compound, system, theory, remark, smallest of the three pseudocubic lattice parameters [Å], intermediate pseudocubic lattice parameter [Å], longest pseudocubic axis [Å]
Sn-doped antipolar orthorhombic Pbca Hf0.5Zr0.5O2 with 12.5% of the cation sites occupied by Sn, "fully relaxed Hf14Zr14Sn4O64 supercell, one special quasi-random structure", DFT (LDA), not checked against measurements, 4.969, 5.018, 5.190